crystal & system & method & remark & isotropic ¹¹⁵In hyperfine coupling [MHz] & principal ¹¹⁵In hyperfine value (smallest in size) [MHz] & principal ¹¹⁵In hyperfine value (middle in size) [MHz] & principal ¹¹⁵In hyperfine value (largest in size) [MHz] \\
\hline
amorphous InGaZnO4 & In atom (neighbours O at 2.13, 2.13, 2.18, 2.20, 2.23 and 2.37 Å; nearest metal Ga at 2.99 Å; 4.37 Å from the defect) at interstitial H (charge 0; as H on metal; nearest metals Zn at 1.7 Å, In at 2.2 Å, Ga at 2.7 Å, Ga at 3.1 Å and Ga at 3.2 Å) & r2SCAN meta-GGA & a learned potential made the glass; the structure isn't a minimum in HSE06; this method's Ga and In couplings were 30 to 70% too small in two measured radicals; the isotropic part lacks core polarization; this form is never the stable one in HSE06 & -24.4 & -23.9 & -24.6 & -24.8 \\
indium zinc oxide (amorphous, 1 In per 1 Zn) & In atom (neighbours O at 2.08, 2.10, 2.14, 2.27 and 2.32 Å; nearest metal In at 3.23 Å; 3.03 Å from the defect) at interstitial H (charge 0; as H on metal; nearest metals Zn at 1.7 Å, In at 2.1 Å, Zn at 2.4 Å, Zn at 2.9 Å and In at 3.0 Å) & r2SCAN meta-GGA & a learned potential made the glass; the structure isn't a minimum in HSE06; this method's Ga and In couplings were 30 to 70% too small in two measured radicals; the isotropic part lacks core polarization; this form is never the stable one in HSE06 & -46.3 & -45.5 & -45.8 & -47.7 \\
a-InGaZnO (In:Ga:Zn = 5:1:6) & In atom (neighbours O at 2.07, 2.10, 2.14 and 2.14 Å; nearest metal Zn at 3.01 Å; 2.26 Å from the defect) at an O vacancy (charge +1; the missing O was bonded to 3 In and 1 Zn; nearest metals Zn at 1.8 Å, In at 2.3 Å, In at 2.5 Å, In at 2.8 Å and In at 2.9 Å) & LAK on r2SCAN geometries & not checked against measurements; a learned potential made the glass; it may ionize in a larger cell; the isotropic part lacks core polarization; this form is never the stable one in HSE06 & 1138 & 1093 & 1096 & 1226 \\
a-InGaZnO (In:Ga:Zn = 1:1:2) & In atom (neighbours O at 2.05, 2.05, 2.13, 2.30 and 2.61 Å; nearest metal Zn at 3.15 Å; 6.39 Å from the defect) at an O vacancy holding one H (charge 0; as H on metal; the missing O was bonded to 1 Ga and 2 Zn; nearest metals Ga at 1.8 Å, Zn at 2.1 Å, Zn at 2.7 Å, Zn at 2.8 Å and Zn at 3.7 Å) & r2SCAN meta-GGA & not checked against measurements; a learned potential made the glass; it may ionize in a larger cell; this method's Ga and In couplings were 30 to 70% too small in two measured radicals; the isotropic part lacks core polarization; this form is never the stable one in HSE06 & 102 & 101 & 102 & 104 \\
amorphous In-Ga-Zn oxide (In:Ga:Zn = 3:1:1) & In atom (neighbours O at 2.02, 2.05, 2.09 and 2.14 Å; nearest metal In at 3.14 Å; 2.15 Å from the defect) at an O vacancy (charge +1; the missing O was bonded to 4 In; nearest metals In at 2.2 Å, In at 2.2 Å, In at 2.3 Å, In at 2.3 Å and Ga at 3.8 Å) & r2SCAN meta-GGA & not checked against measurements; a learned potential made the glass; it may ionize in a larger cell; this method's Ga and In couplings were 30 to 70% too small in two measured radicals; the isotropic part lacks core polarization; this form is never the stable one in HSE06 & 107 & 101 & 101 & 118 \\
amorphous In-Ga-Zn oxide (In:Ga:Zn = 1:3:2) & In atom (neighbours O at 2.12, 2.13, 2.14 and 2.16 Å; nearest metal Zn at 2.77 Å; 2.59 Å from the defect) at an O vacancy holding one H (charge 0; as H on metal; the missing O was bonded to 1 In, 1 Ga and 2 Zn; nearest metals Ga at 1.6 Å, Zn at 1.9 Å, In at 2.6 Å, Zn at 2.6 Å and Zn at 3.6 Å) & r2SCAN meta-GGA & not checked against measurements; a learned potential made the glass; it may ionize in a larger cell; this method's Ga and In couplings were 30 to 70% too small in two measured radicals; the isotropic part lacks core polarization; this form is never the stable one in HSE06 & 1914 & 1855 & 1860 & 2028 \\
a-InGaZnO (In:Ga:Zn = 2:1:1) & In atom (neighbours O at 2.06, 2.09, 2.13, 2.23 and 2.26 Å; nearest metal Ga at 3.04 Å; 2.41 Å from the defect) at an O vacancy (charge +1; the missing O was bonded to 3 In and 1 Zn; nearest metals In at 1.9 Å, Zn at 2.2 Å, In at 2.3 Å, In at 2.4 Å and Ga at 3.3 Å) & LAK on r2SCAN geometries & not checked against measurements; a learned potential made the glass; the isotropic part lacks core polarization; this form is never the stable one in HSE06 & 464 & 433 & 436 & 522 \\
a-InGaZnO (In:Ga:Zn = 3:2:1) & In atom (neighbours O at 2.04, 2.06, 2.07 and 2.07 Å; nearest metal Ga at 3.27 Å; 5.02 Å from the defect) at an O vacancy (charge +1; the missing O was bonded to 1 In, 1 Ga and 1 Zn; nearest metals Ga at 1.9 Å, Zn at 2.5 Å, In at 2.6 Å, In at 3.1 Å and Ga at 3.4 Å) & r2SCAN meta-GGA & not checked against measurements; a learned potential made the glass; it may ionize in a larger cell; this method's Ga and In couplings were 30 to 70% too small in two measured radicals; the isotropic part lacks core polarization; this form is never the stable one in HSE06 & 186 & 183 & 183 & 193 \\
a-InGaZnO (In:Ga:Zn = 1:1:4) & In atom (neighbours O at 2.12, 2.15, 2.17, 2.20 and 2.25 Å; nearest metal Ga at 3.00 Å; 2.13 Å from the defect) at an O vacancy (charge +1; the missing O was bonded to 1 In, 1 Ga and 1 Zn; nearest metals Ga at 1.7 Å, In at 2.1 Å, Zn at 2.4 Å, In at 3.5 Å and In at 3.5 Å) & LAK on r2SCAN geometries & not checked against measurements; a learned potential made the glass; it may ionize in a larger cell; the isotropic part lacks core polarization; this form is never the stable one in HSE06 & 512 & 491 & 491 & 555 \\
indium gallium oxide (amorphous, 1 In per 2 Ga) & In atom (neighbours O at 2.04, 2.10, 2.17, 2.26, 2.37 and 2.41 Å; nearest metal Ga at 2.96 Å; 5.94 Å from the defect) at an O vacancy holding one H (charge 0; as H on metal; the missing O was bonded to 2 In and 1 Ga; nearest metals Ga at 1.8 Å, In at 2.2 Å, In at 2.3 Å, Ga at 3.0 Å and Ga at 3.4 Å) & r2SCAN meta-GGA & not checked against measurements; a learned potential made the glass; this method's Ga and In couplings were 30 to 70% too small in two measured radicals; the isotropic part lacks core polarization; this form is never the stable one in HSE06 & 64.9 & 63.5 & 63.7 & 67.6 \\
amorphous In-Ga-Zn oxide (In:Ga:Zn = 2:1:2) & In atom (neighbours O at 2.08, 2.09, 2.13, 2.27 and 2.33 Å; nearest metal Zn at 2.93 Å; 2.43 Å from the defect) at an O vacancy (charge +1; the missing O was bonded to 3 In and 1 Ga; nearest metals Ga at 1.8 Å, In at 2.4 Å, In at 2.4 Å, In at 2.5 Å and Ga at 3.6 Å) & LAK on r2SCAN geometries & not checked against measurements; a learned potential made the glass; the isotropic part lacks core polarization; this form is never the stable one in HSE06 & -3.5 & -9.0 & 9.2 & -10.5 \\
amorphous In-Ga-Zn oxide (In:Ga:Zn = 1:4:1) & In atom (neighbours O at 2.00, 2.03, 2.08, 2.36 and 2.45 Å; nearest metal Ga at 3.01 Å; 4.17 Å from the defect) at interstitial H (charge 0; as H on metal; nearest metals Zn at 1.7 Å, Zn at 1.8 Å, Ga at 2.9 Å, Ga at 3.0 Å and In at 3.1 Å) & LAK on r2SCAN geometries & a learned potential made the glass; the structure isn't a minimum in HSE06; the isotropic part lacks core polarization; this form is never the stable one in HSE06 & -29.4 & -27.5 & -30.0 & -30.8 \\
a-InGaZnO (In:Ga:Zn = 4:2:3) & In atom (neighbours O at 2.06, 2.12, 2.15, 2.18 and 2.57 Å; nearest metal Ga at 3.08 Å; 2.17 Å from the defect) at an O vacancy (charge +1; the missing O was bonded to 3 In; nearest metals In at 1.9 Å, In at 2.2 Å, In at 2.3 Å, Ga at 3.0 Å and Zn at 3.1 Å) & HSE06 on r2SCAN geometries & not checked against measurements; a learned potential made the glass; it may ionize in a larger cell; this method's Ga and In couplings were 30 to 70% too small in two measured radicals; the isotropic part lacks core polarization; this form is never the stable one in HSE06 & 678 & 655 & 656 & 722 \\
a-InGaZnO (In:Ga:Zn = 2:1:3) & In atom (neighbours O at 2.09, 2.13, 2.15, 2.15 and 2.23 Å; nearest metal Zn at 3.01 Å; 4.16 Å from the defect) at an O vacancy (charge +1; the missing O was bonded to 2 In, 1 Ga and 1 Zn; nearest metals In at 2.4 Å, In at 2.4 Å, Zn at 2.5 Å, Ga at 2.7 Å and Ga at 3.2 Å) & LAK on r2SCAN geometries & not checked against measurements; a learned potential made the glass; it may ionize in a larger cell; the isotropic part lacks core polarization; this form is never the stable one in HSE06 & 44.8 & 42.6 & 43.5 & 48.2 \\
a-InGaZnO (In:Ga:Zn = 1:2:1) & In atom (neighbours O at 2.10, 2.13, 2.13, 2.20, 2.26 and 2.34 Å; nearest metal Zn at 3.07 Å; 4.94 Å from the defect) at an O vacancy (charge +1; the missing O was bonded to 1 In and 2 Zn; nearest metals Zn at 1.8 Å, In at 1.8 Å, Zn at 1.9 Å, Ga at 3.5 Å and Ga at 3.7 Å) & LAK on r2SCAN geometries & not checked against measurements; a learned potential made the glass; the isotropic part lacks core polarization; this form is never the stable one in HSE06 & 47.7 & 46.4 & 46.5 & 50.1 \\
indium gallium oxide (amorphous, 1 In per 5 Ga) & In atom (neighbours O at 2.09, 2.11, 2.17, 2.18 and 2.24 Å; nearest metal Ga at 3.10 Å; 2.15 Å from the defect) at an O vacancy (charge +1; the missing O was bonded to 1 In and 2 Ga; nearest metals Ga at 1.8 Å, Ga at 2.0 Å, In at 2.1 Å, Ga at 3.6 Å and Ga at 3.6 Å) & r2SCAN meta-GGA & not checked against measurements; a learned potential made the glass; this method's Ga and In couplings were 30 to 70% too small in two measured radicals; the isotropic part lacks core polarization; this form is never the stable one in HSE06 & 523 & 499 & 502 & 569 \\
indium gallium oxide (amorphous, 1 In per 1 Ga) & In atom (neighbours O at 2.07, 2.13, 2.14, 2.31, 2.40 and 2.44 Å; nearest metal In at 3.11 Å; 4.79 Å from the defect) at an O vacancy (charge +1; the missing O was bonded to 3 In; nearest metals In at 2.0 Å, In at 2.0 Å, In at 2.4 Å, Ga at 3.2 Å and In at 3.5 Å) & HSE06 on r2SCAN geometries & not checked against measurements; a learned potential made the glass; this method's Ga and In couplings were 30 to 70% too small in two measured radicals; the isotropic part lacks core polarization; this form is never the stable one in HSE06 & 109 & 104 & 104 & 118 \\